Computed values

When a N substitutional on O in ZnO is calculated with r2SCAN meta-GGA, the Bader charge of the N atom (defect charge +1) is -1.19 e, the Bader charge of the N atom (defect charge 0) is -1.30 e and the Bader charge of the N atom (defect charge -1) is -1.54 e.